formula	system	theory	remark	mean initial-state Ta 4f BE shift vs. the mean BE inside the electrode [eV]	minimum initial-state Ta 4f core-level shift relative to the mean line inside the electrode [eV]	maximum initial-state contribution to the Ta 4f binding-energy shift, measured from the mean line inside the electrode [eV]
monoclinic HfO2(001) film with TaN(001) top and bottom electrodes	model's 2 Ta atoms bonded to four N and one O in the electrode in a stack	PBEsol on r²SCAN geometries	atoms' shifts narrowly missed their lab check; one small model of the interface; the stack has a lower, rebuilt form	0.03	-0.24	0.31
monoclinic HfO2(001) film with TaC(001) top and bottom electrodes	model's 39 Ta atoms bonded to six C in the electrode in a stack	PBEsol on r²SCAN geometries	atoms' shifts narrowly missed their lab check; one small model of the interface	-0.03	-0.11	0.09